DFT results

Ga₃AlO₆ in P-1, chlorine incorporated on the oxygen sublattice (Cl(O)), Wyckoff position 2i (0.23, 0.33, 0.39) by r2SCAN with HSE06 band edges => (1+/0) level relative to the valence band maximum 4.59 eV, (1+/0) level's depth below the conduction band minimum 0.04 eV
BaAs₂ in Pc, silicon incorporated on the arsenic sublattice (Si(As)), site 2a: 0.11 0.49 0.24 by r2SCAN+rVV10 with HSE06 band edges => (0/1−) level relative to the valence band maximum 0.03 eV, (0/1−) level's depth below the conduction band minimum 0.79 eV
GeSi3 in P-4m2, Sb on Ge's site by HSE06 (remark: further charges may be stable) => (1+/0) level relative to the valence band maximum 0.90 eV, (1+/0) level's depth below the conduction band minimum 0.03 eV
Ga2TeS2 in I41md, Te on Ga's site by DD-RSH-CAM (remark: further charges may be stable) => (1−/3−) level relative to the valence band maximum 2.36 eV, (1−/3−) level's depth below the conduction band minimum 1.13 eV
CuGa₃As₂Se₂ in P-4m2, magnesium incorporated on the copper sublattice (Mg(Cu)) by HSE06 => (1+/0) level relative to the valence band maximum 0.97 eV, (1+/0) level's depth below the conduction band minimum 0.00 eV
Ba(NO₃)Cl in Pnma, sulfur incorporated on the chlorine sublattice (S(Cl)) by DD-RSH-CAM (remark: further charges may be stable) => (3+/2+) level relative to the valence band maximum 1.71 eV, (3+/2+) level's depth below the conduction band minimum 5.36 eV, (2+/1+) level relative to the valence band maximum 1.82 eV, (2+/1+) level's depth below the conduction band minimum 5.25 eV, (1+/0) level relative to the valence band maximum 3.60 eV, (1+/0) level's depth below the conduction band minimum 3.47 eV
Ga₂SiS in I-42d, interstitial hydrogen (Hᵢ) by r2SCAN with HSE06 band edges => (1+/1−) level relative to the valence band maximum 1.31 eV, (1+/1−) level's depth below the conduction band minimum 0.81 eV
SrAu₂S₂ in I4₁/amd, vacant strontium site (Va(Sr)) by HSE06 (remark: further charges may be stable) => (0/1−) level relative to the valence band maximum 0.05 eV, (0/1−) level's depth below the conduction band minimum 2.37 eV, (1−/2−) level relative to the valence band maximum 0.21 eV, (1−/2−) level's depth below the conduction band minimum 2.22 eV
α-alumina in R-3c, calcium incorporated on the aluminum sublattice (Ca(Al)) by HSE06 => (2+/1+) level relative to the valence band maximum 0.24 eV, (2+/1+) level's depth below the conduction band minimum 7.86 eV, (1+/0) level relative to the valence band maximum 0.64 eV, (1+/0) level's depth below the conduction band minimum 7.47 eV, (0/1−) level relative to the valence band maximum 0.99 eV, (0/1−) level's depth below the conduction band minimum 7.12 eV
β-gallium oxide, germanium incorporated on the gallium sublattice adjacent to nitrogen incorporated on the oxygen sublattice (Ge(Ga)–N(O)) by HSE06 => (2+/1+) level relative to the valence band maximum 1.06 eV, (2+/1+) level's depth below the conduction band minimum 3.12 eV, (1+/0) level relative to the valence band maximum 1.76 eV, (1+/0) level's depth below the conduction band minimum 2.42 eV
TiSnO₃ in P2₁/m, indium incorporated on the tin sublattice (In(Sn)) by r2SCAN+rVV10 with HSE06 band edges => (1+/0) level relative to the valence band maximum 1.18 eV, (1+/0) level's depth below the conduction band minimum 1.91 eV, (0/1−) level relative to the valence band maximum 1.25 eV, (0/1−) level's depth below the conduction band minimum 1.83 eV
Bi6TeO12 in R-3, N on O's site, site 18f at 0.04 0.17 0.88 by r2SCAN+rVV10 with HSE06 band edges => (1+/0) level relative to the valence band maximum 0.74 eV, (1+/0) level's depth below the conduction band minimum 2.79 eV, (0/1−) level relative to the valence band maximum 1.20 eV, (0/1−) level's depth below the conduction band minimum 2.33 eV
CsCdP₃O₉ in Pnma, cesium on the cadmium site (Cs(Cd)) by r2SCAN with HSE06 band edges (remark: further charges may be stable) => (0/1−) level relative to the valence band maximum 1.85 eV, (0/1−) level's depth below the conduction band minimum 4.57 eV
SnPO₃F (tin(II) monofluorophosphate) in P2₁/c, chlorine incorporated on the oxygen sublattice (Cl(O)), atomic position 4e: 0.24, 0.58, 0.98 by r2SCAN+rVV10 with HSE06 band edges => (1+/1−) level relative to the valence band maximum 2.64 eV, (1+/1−) level's depth below the conduction band minimum 1.81 eV
zinc-blende ZnSe in F-43m, Li on Zn's site next to Li on Zn's site by HSE06 => (0/2−) level relative to the valence band maximum 0.52 eV, (0/2−) level's depth below the conduction band minimum 1.90 eV
Sr₆Sc₂Al₄O₁₅ in C2, vacant aluminum site (Va(Al)), 4c lattice site at (0.19, 0.04, 0.76) in reduced coordinates by r2SCAN with HSE06 band edges (remark: further charges may be stable) => (3+/2+) level relative to the valence band maximum 1.04 eV, (3+/2+) level's depth below the conduction band minimum 4.73 eV, (2+/1+) level relative to the valence band maximum 1.17 eV, (2+/1+) level's depth below the conduction band minimum 4.61 eV, (1+/0) level relative to the valence band maximum 1.71 eV, (1+/0) level's depth below the conduction band minimum 4.07 eV